{"compound": "zinc blende GaP", "space_group": "F-43m", "system": "Te_P–Si_Ga center, in its lowest form at each charge", "method": "HSE06", "remark": "not checked against measurements", "minimum principal component of the elastic dipole tensor for q = 0 (positive = expansive) [eV]": 5.3, "middle principal value of the elastic dipole tensor Pij at q = 0 (positive = expands the crystal) [eV]": 5.3, "elastic dipole tensor, max. principal value (q = 0, > 0 for expansion) [eV]": 9.2}
{"compound": "InN", "space_group": "P6₃mc", "system": "mode I cleavage on (10-10), wurtzite structure, cut between atomic planes 2.05 Å apart, with In and N outermost on both sides", "method": "HSE06 on r²SCAN geometries", "remark": "not checked against measurements", "relaxed work of separation W_sep in the 1×1 surface cell (both surfaces combined) [J m⁻²]": 2.77}
{"compound": "solution-phase reaction H₂O + GeH₂F(SiH₃) → GeH₂F(OH) + SiH₄ (solvent: water)", "system": "undissociated molecules at 1 mol/L in pure water, no explicit solvent", "method": "ωB97M-V/C-PCM//B3LYP-D4", "remark": "checked against only a few measurements", "ΔG at 25 °C [kJ mol⁻¹]": -35.1}
{"compound": "Ru(0001) slab with H adatoms in threefold fcc sites at full monolayer coverage", "system": "C atom (bonded to 2 H and 2 C; one of 2 alike) of intact adsorbed BuNH2, coverage 0.99 per nm²", "method": "PBEsol ΔSCF on r²SCAN+rVV10 geometries", "remark": "not checked against measurements; the hole is probably overscreened in this small cell", "core-level C 1s binding-energy shift (relative to C bonded to 2 H and 2 C in gaseous BuNH2, a mean over 2 such atoms, after adding the adsorbate-free surface's work function) [eV]": -0.68}
{"compound": "Hf₀.₇₅Zr₀.₂₅O₂ in the tetragonal P42/nmc structure with Ca replacing 3.12% of the cations, charge-balanced by vacancies on 1.56% of the O sites", "system": "stress-free, one quasi-random Hf23Zr8CaO63 cell", "method": "PBEsol", "remark": "the same calculation in r2SCAN+rVV10 missed its lab check", "energy relative to the polar orthorhombic Pca2_1 phase [meV per formula unit]": 42.4}
{"compound": "TiO₂(001) (anatase, hydroxylated, terminal OH at 4.7 nm⁻²)", "system": "surface O atom (bonded to H and Ti, and to Ti of the adsorbate; 0.3 Å above the adsorbate-free surface's top heavy atom) beside the adsorbed product of the step O-H* + TiBr4 → O-TiBr3* + HBr, coverage 0.78 per nm²", "method": "r²SCAN ΔSCF on r²SCAN+rVV10 geometries", "remark": "its lab check passed, but had no case like this; the real surface's full reconstruction is left out; the product may have lower forms", "O 1s core-level binding energy (CLBE, from the surface's pre-adsorption vacuum level, aligned to one measured peak) [eV]": 537.32, "EB(O 1s) − EB(substrate O 1s) [eV]": 1.67, "O 1s XPS shift due to initial-state effects, measured from the substrate's own peak [eV]": 0.52, "final-state contribution to the O 1s core-level shift relative to the substrate peak [eV]": 1.15}
{"compound": "hydroxylated monoclinic HfO2(-111), with 2.3 terminal OH and 2.3 bridging OH per nm²", "system": "band of the bend of OH bonded to Hf (one mode per cell) at the reacting site after the step O-H* + RuCp2 → O-Ru(C5H5)* + CpH, 1.3 nm² cell", "method": "rev-vdW-DF2", "remark": "not checked against measurements; the product may have lower forms", "IR band intensity per simulation cell (electric field along the surface normal) [km/mol]": 5.1}
{"compound": "amorphous In-Zn oxide (In:Zn = 2:1)", "system": "In atom (bonded to 5 O; to 6 O without the defect; 3.44 Å from the defect) at interstitial H (charge +1; as a hydroxyl; nearest metals Zn at 2.4 Å, In at 2.6 Å, Zn at 2.8 Å, In at 2.9 Å and In at 2.9 Å)", "method": "LAK on r²SCAN geometries", "remark": "such values missed their lab check, which had only other elements; a learned potential made the glass", "¹¹⁵In quadrupolar coupling constant C_Q [MHz]": -195}
{"compound": "the gas-phase protolysis Ta(CH3)3(NH2)Cl + NH3 → Ta(CH3)3(NH2)2 + HCl", "method": "r²SCAN-D4//ωB97X-D3(BJ)", "remark": "the same calculation in ωB97M-V missed its lab check on transition metals' reaction enthalpies", "ΔrH(298 K) [kJ mol⁻¹]": 90.6}
{"compound": "cubic Y₂O₃", "space_group": "Ia-3", "system": "Hf_Y–F_O center, charge -1, spin 1/2, on the Y site with 6 O at a mean 2.28 Å, about C1 symmetry, nucleus: O with 4 Y at 2.23 to 2.28 Å, 4.06 Å from the atom with the most spin", "method": "HSE06", "¹⁷O isotropic hyperfine coupling constant [MHz]": -14.0, "anisotropic ¹⁷O hyperfine coupling constant b (A∥ = a + 2b) [MHz]": -3.28, "¹⁷O CQ [MHz]": -0.82, "nuclear quadrupole coupling asymmetry η": 0.76, "site spin magnetisation (Voronoi-cell integration) [electrons]": 0.061, "local s-channel spin population (PAW-sphere projection) [electrons]": 0.002}
{"compound": "Ni(PF₃)₃(ads) → Ni(PF₃)₂(ads) + PF₃(ads) on NiAl(100) with Al termination", "method": "rev-vdW-DF2", "remark": "this method missed its lab check; only an estimate, as no saddle converged", "Ea from the adsorbed reactant [eV]": 0.68}
{"compound": "a Ge vacancy near the interface of SiO2 on Si0.75Ge0.25(110) strained to Si", "system": "2.9 Å into the Si0.75Ge0.25 from interface 1, at a site bonded to 1 Ge + 3 Si", "method": "HISS", "remark": "one site in one model; one charge is only metastable; a nearby site is lower; a lower state of another sort isn't counted; not converged with the cell's size; the same calculation in HSE06 missed its lab check", "+1/0 CTL relative to the Si₀.₇₅Ge₀.₂₅ VBM [eV]": -0.05}
{"compound": "monoclinic ZrO₂", "space_group": "P2₁/c", "system": "F_O–Al_Zr center, charge +1, spin 1/2, on the O site with 3 Zr at a mean 2.09 Å, about C1 symmetry, nucleus: O with 3 Zr at 2.05 to 2.17 Å, 2.74 Å from the atom with the most spin", "method": "PBEsol on HSE06 geometries", "remark": "a lower, rearranged state exists", "¹⁷O isotropic hyperfine coupling constant [MHz]": -4.95, "anisotropic ¹⁷O hyperfine coupling constant b (A∥ = a + 2b) [MHz]": -11.9, "¹⁷O CQ [MHz]": -0.92, "site spin magnetisation (Voronoi-cell integration) [electrons]": 0.077}
{"compound": "(111)-stacked superlattice of MgO and CaO, both in the sodium chloride structure", "system": "3 and 1 cation planes in turn, stress-free", "method": "PBEsol", "remark": "not checked against measurements", "ΔE_mix vs. 0.75 MgO + 0.25 CaO, both rock salt [meV per formula unit]": 125.2}
{"compound": "hydroxylated (0001) surface of hexagonal La₂O₃ with 10.0 OH groups per nm²", "system": "reaction O-H* + InMe3 → O-InMe2* + CH4 (first ligand exchange), 1.20 nm² cell", "method": "RPBE//r²SCAN+rVV10", "remark": "r2SCAN+rVV10 missed its lab check on barriers", "transition-state energy relative to the adsorbed state [eV]": 0.97, "transition state energy with respect to the isolated reactants [eV]": 0.57}
{"compound": "ZrSiO₄", "space_group": "I4₁/amd", "system": "Pd_Zr defect, with the pure elements as reservoirs", "method": "r²SCAN with HSE06 band edges", "remark": "not checked against measurements", "formation energy with the Fermi level at midgap [eV]": 11.91, "energetically most favorable charge state, Fermi level halfway between VBM and CBM [e]": -2}